Calculated properties

| Formula | Case | Theory | Remark | Result |
|---|---|---|---|---|
| reaction Pt(acac)2(g) + 3 SiH2I2(g) → PtSi(s) + 2 CH3C(O)CHCCH2(g) + 2 SiI2(g) + H2(g) + 2 H2O(g) + 2 HI(g) | acac: acetylacetonate | optB88-vdW//rev-vdW-DF2 | this method missed its lab check, putting depositions too far uphill | ΔE_elec of reaction 4.88 eV; ΔrG at 200 °C, pi = 1 bar for every gas 0.72 eV; ΔrG at 300 °C, pi = 1 bar for every gas -0.08 eV; ΔrG at 400 °C, pi = 1 bar for every gas -0.88 eV |
| Ru(0001) (clean surface) | Ga atom (in C2H6Ga; bonded to 2 C, and to 3 Ru of the surface) of the adsorbed product of the step GaMe3 → GaMe2* + Me*, coverage = 0.99/nm2 | RPBE ΔSCF on r²SCAN+rVV10 geometries | its lab check passed, but had no case like this; its calibration, in a metal, may not carry over; the product may have lower forms | Fermi-referenced Ga 2p3/2 XPS binding energy calibrated to a single measured peak 1116.03 eV |
| InAs (space group F-43m) doped with 5.6×10²⁰ cm⁻³ Tl occupying 3.12% of the In sublattice | without spin-orbit coupling, r2SCAN+rVV10 cell size and shape kept as before doping, periodically spaced neutral dopants | LAK on r²SCAN geometries | not checked against measurements | VBM shift upon doping, with host-core alignment 0.017 eV; VBM spectral weight 100 %; percentage contribution of thallium to the valence band maximum (VBM) 1.1 %; energy shift of the bottom of the conduction band on doping, with the cores of the host atoms lined up -0.050 eV; CBM spectral weight 98 %; Tl contribution to the conduction band minimum 3.1 % |
| amorphous Al2O3 with 7.2 OH groups/nm² | surface Al atom (bonded to 3 O, and to C of the adsorbate; 0.8 Å below the adsorbate-free surface's top heavy atom) beside intact adsorbed CF2, coverage = 0.90/nm2 | r²SCAN ΔSCF on r²SCAN+rVV10 geometries | its lab check passed, but had no case like this; one small patch, and a learned potential made the glass; the surface is metastable, as it has a lower form; its calibration, in a metal, may not carry over; at best metastable, as a reacted form is lower; a bond of the surface opens | BE(Al 2p3/2) relative to E_vac of the surface prior to adsorption (single-line experimental calibration) 78.80 eV |
| gas-phase dissociative electron attachment e⁻ + Rh(C5Me5)(CO) → Rh(C5Me5)⁻ + CO | - | B2GP-PLYP-D3(BJ)//ωB97X-D3(BJ) | not checked against measurements; a ground state's spin is unsure | thermochemical threshold at 0 K 1.96 eV |
| Cl-covered Ge(001)-2×1 | reaction SiH4(g) + Cl* → SiH3* + HCl(g) (exchange with a surface group; the two bonds swap partners) at a surface Ge atom, 2.56 nm² cell | HSE06-D3(BJ)//r²SCAN+rVV10 | not checked against measurements | adsorption energy before reaction, E(adsorbed) − E(separated) -0.17 eV; energy change on going from the separated reactants to the separated products 0.03 eV; E_rxn with the gaseous product still adsorbed, relative to the separated reactants -0.09 eV; energy needed to release the adsorbed product into the gas phase 0.13 eV |
| amorphous In2O3 | O atom (bonded to 4 In; 3.85 Å from the defect) at interstitial H (charge -1; as a hydroxyl; nearest metals In at 2.5 Å, In at 2.5 Å, In at 2.6 Å, In at 2.8 Å and In at 2.8 Å) | DFT-r2SCAN | not checked against measurements; a learned potential made the glass; it may ionize in a larger cell; metals trap two of the electrons, and in HSE06 such forms are almost never as stable as charge +1; includes a lasting rearrangement of the glass; without the cell's charged background, about 0.2 eV higher per unit of positive charge; with the core hole its sign may differ | O 1s binding energy shift in the initial-state approximation, relative to the O mean in the pristine film 0.32 eV; initial-state chemical shift of the O 1s XPS binding energy from the same atom's defect-free value 0.11 eV |
| monoclinic (P21/c) HfO2 with Ca on 6.25% of the cation sites and compensating vacancies on 3.12% of the O sites | stress-free, one quasi-random Hf30Ca2O62 cell | DFT-PBEsol | - | εr^S (static, mean) 17.8; lowest eigenvalue of the clamped static dielectric tensor 15.2; intermediate principal value of the clamped static dielectric tensor 18.5; ε_max^S (static, largest principal value) 19.8 |
| 4H-silicon carbide | Ni(C), 4H polytype, C k site, charge state +2, off-site Ni resembling an interstitial-vacancy pair, free-carrier scattering neglected, directionally averaged | r²SCAN + T-matrix and Boltzmann transport | this method missed its lab check on dopants that give free carriers; the defect's scattering is probably a little low; rough, as it's largely extrapolated to long waves | lattice thermal conductivity (LTC) with 1 × 10^21 defects/cm^3 at T = 300 K 49.4 W/m-K |
| amorphous InGaZnO4 (cooled at 270 K/ps) | O atom (bonded to 1 In, 1 Ga and 2 Zn; 2.79 Å from the defect) at interstitial H (charge -1; as H on metal; nearest metals Zn at 1.7 Å, Zn at 1.7 Å, Zn at 2.4 Å, Zn at 2.5 Å and Zn at 3.0 Å) | DFT-r2SCAN | such values missed their lab check; a learned potential made the glass; usually not the lowest form at this charge | nuclear quadrupole coupling constant C_Q of ¹⁷O 2.13 MHz; ηQ 0.79 |
| T-phase (P42/nmc) Hf0.5Zr0.5O2 (101) film with 5 layers of metal ions and vacuum on both sides | indices based on a 3.6 × 3.6 × 5.2 Å unit cell, layered Hf/Zr ordering, 1 adsorbed NH3 per face, 45 Å² surface cell | r²SCAN+rVV10 | not checked against measurements; it may have no barrier to the lower form; sensitive to the arrangement of H; only metastable | mean Bader charge of the cations in cation layer 1 from the higher-vacuum-level face 2.64 e; mean Bader charge of the cations in cation layer 2 from the higher-vacuum-level face 2.68 e; mean Bader charge of the cations in cation layer 3 from the higher-vacuum-level face 2.68 e; mean Bader charge of the cations in cation layer 4 from the higher-vacuum-level face 2.68 e; mean Bader charge of the cations in cation layer 5 from the higher-vacuum-level face 2.65 e |
| the aqueous equilibrium [Ru(NH3)5(H2O)]³⁺ + NH3 ⇌ [Ru(NH3)6]³⁺ + H2O | - | ωB97M-V/SMD//B3LYP-D4 with no outer waters | this method missed its lab check; the method's mean absolute error on like measurements is 8.1 log units | log stability constant (log₁₀ K) at 25 °C 7.6; standard-state reaction Gibbs free energy (25 °C) -43.1 kJ/mol |
| gas-phase reaction cyclo[CH(CH2CH3)CH2CH2CH2CH2CH2] → cyclo[CH2CH2CH2CH2CH2CH] + C2H5 | - | ωB97M(2)//PBE0-D3(BJ) | - | heat of reaction, ΔH, at 298 K 372.1 kJ/mol |
| CH3NCH adsorbed on Ni-terminated δ-Ni2Si(100) (axes b < a < c) | - | r²SCAN+rVV10//rev-vdW-DF2 | the same calculation in rev-vdW-DF2 missed its lab check | formation energy taking CH4(g), NH3(g) and H2(g) as reference states 2.09 eV |
| reaction Cu(hfac)(vtms)* → Cu(hfac)* + vtms* on Al-terminated θ-CuAl2(001) precovered with 5.5 CH3 per nm² | 1.83 nm² cell, hfac: hexafluoroacetylacetonate, vtms: vinyltrimethylsilane, SiC5H12 | r²SCAN+rVV10//rev-vdW-DF2 | the same calculation in rev-vdW-DF2 missed its lab check on clean surfaces' barriers; the saddle has no imaginary mode on a rigid slab; the surface itself rearranges; the layer rearranges into a higher form than its reference, and a lower one may exist; the clean surface's value is doubtful; further bonds break past the saddle | change in apparent activation energy relative to the clean surface, both measured from the gas phase 1.35 eV |
| methylated a-SiO2 representing SiOCH, with surface densities of 2.8 nm⁻² for Si-CH3 and 1.4 nm⁻² for OH | reaction O-H* + PH3 → O-PH2* + H2, 1.45 nm² supercell | ωB97M-V//r²SCAN+rVV10 | r2SCAN+rVV10 missed its lab check on barriers; one patch of a glass that a learned potential made; the slab may have a lower form | barrier height measured from the adsorbed state 3.21 eV; energy of the transition state with respect to the separated reactants 2.80 eV |